Simulation summary

| crystal | symmetry | theory | result |
|---|---|---|---|
| CoNiAs | F-43m | DFT-r2SCAN | highest magnetic moment on any atom 1.13 μ_B; magnetization 0.00 T; absolute DOS spin polarization at E_F 0.0 %; magnetic energy difference ΔE = E_other − E_FM (lowest-energy other order) -70 meV per magnetic atom |
| Ba2LaCu3O7 | Pmmm, orthorhombic | DFT-r2SCAN | highest magnetic moment on any atom 0.42 μ_B; magnetization 0.00 T; absolute DOS spin polarization at E_F 0.0 %; magnetic energy difference ΔE = E_other − E_FM (lowest-energy other order) -27 meV per magnetic atom |
| Tl2CoFeTe4 | I-42m, tetragonal | DFT-r2SCAN | highest magnetic moment on any atom 3.36 μ_B; magnetization 0.05 T; magnetic energy difference ΔE = E_other − E_FM (lowest-energy other order) -204 meV per magnetic atom |
| Ba2NiSbO6 | R-3m, rhombohedral | r2SCAN+U | highest magnetic moment on any atom 1.73 μ_B; magnetization 0.00 T; magnetic energy difference ΔE = E_other − E_FM (lowest-energy other order) -9 meV per magnetic atom |
| Li3Co2(PO4)(P2O7) | P1, triclinic | r2SCAN+U | highest magnetic moment on any atom 2.66 μ_B; magnetization 0.00 T; magnetic energy difference ΔE = E_other − E_FM (lowest-energy other order) -1 meV per magnetic atom |
| NiC2N4H2 | Pnnm | r2SCAN+rVV10 | highest magnetic moment on any atom 1.60 μ_B; magnetization 0.26 T; magnetic energy difference ΔE = E_other − E_FM (lowest-energy other order) 3 meV per magnetic atom |
| CrTaOCl5 | P1, triclinic | r2SCAN+U | highest magnetic moment on any atom 3.06 μ_B; magnetization 0.00 T; magnetic energy difference ΔE = E_other − E_FM (lowest-energy other order) -2 meV per magnetic atom |
| LiNi3O6 | R3, rhombohedral | DFT-r2SCAN | highest magnetic moment on any atom 0.70 μ_B; magnetization 0.14 T; absolute DOS spin polarization at E_F 100 %; magnetic energy difference ΔE = E_other − E_FM (lowest-energy other order) 45 meV per magnetic atom |